Co(CO)2 + Cl⁻ channel of DEA to gaseous CoCl(CO)2
functional: ωB97M-V//ωB97X-D3(BJ)
remark: not checked against measurements; the double hybrid and the other functionals disagree
thermochemical threshold Eth(0 K): 0.37 eV

gas-phase dissociative ionization e⁻ + NMe3 → CH2NMe2 + H⁺ + 2 e⁻, parent molecule: trimethylamine
functional: B2GP-PLYP-D3(BJ)//ωB97X-D3(BJ)
remark: this method's mean absolute error is over its lab check's limit
thermochemical threshold Eth(0 K): 17.37 eV

ZrHF + F⁻ channel of DEA to gaseous ZrHF2
functional: B2GP-PLYP-D3(BJ)//ωB97X-D3(BJ)
remark: not checked against measurements
thermochemical threshold Eth(0 K): 3.62 eV

the gas-phase dissociative electron attachment e⁻ + ZrCl(NH2)3 → Zr(NH2)3 + Cl⁻
functional: r²SCAN-D4//ωB97X-D3(BJ)
remark: not checked against measurements
thermochemical threshold Eth(0 K): 1.64 eV

gas-phase dissociative electron attachment e⁻ + AlCl2(SMe) → AlCl2 + SMe⁻
functional: r²SCAN-D4//ωB97X-D3(BJ)
remark: not checked against measurements
thermochemical threshold Eth(0 K): 1.92 eV

dissociative electron ionisation of an isolated SbOCl3 molecule giving neutral SbCl3, O⁺ and 2 outgoing electrons
functional: B2GP-PLYP-D3(BJ)//ωB97X-D3(BJ)
remark: not checked against measurements
thermochemical threshold Eth(0 K): 15.93 eV

gas-phase ion-pair formation e⁻ + InMeF(dmp) → InMe(dmp)⁺ + F⁻ + e⁻, dmp: 3-dimethylaminopropyl
functional: PBE0-D3(BJ)//ωB97X-D3(BJ)
remark: not checked against measurements
thermochemical threshold Eth(0 K): 6.95 eV

the gas-phase dissociative electron attachment e⁻ + BiBr2 → BiBr⁻ + Br
functional: r²SCAN-D4//ωB97X-D3(BJ)
remark: not checked against measurements
thermochemical threshold Eth(0 K): 0.71 eV

gas-phase dissociative ionization e⁻ + Cu(nacnac)(CO) → Cu(nacnac) + CO⁺ + 2 e⁻, nacnac: N,N'-dimethyl-2,4-pentanediiminato
functional: ωB97M-V//ωB97X-D3(BJ)
remark: not checked against measurements
thermochemical threshold Eth(0 K): 15.42 eV

gas-phase dissociative ionization e⁻ + AlCl2(OMe) → AlCl(OMe)⁺ + Cl + 2 e⁻
functional: r²SCAN-D4//ωB97X-D3(BJ)
remark: not checked against measurements
thermochemical threshold Eth(0 K): 12.40 eV

electron-impact ion-pair formation from gas-phase Fe(NO) giving Fe⁺ + NO⁻
functional: B2GP-PLYP-D3(BJ)//ωB97X-D3(BJ)
remark: not checked against measurements; a ground state's spin is unsure
thermochemical threshold Eth(0 K): 8.36 eV

gas-phase dissociative ionization e⁻ + GaMe(OEt) → GaMe⁺ + OEt + 2 e⁻
functional: PBE0-D3(BJ)//ωB97X-D3(BJ)
remark: not checked against measurements; a structure keeps a stray imaginary mode
thermochemical threshold Eth(0 K): 9.92 eV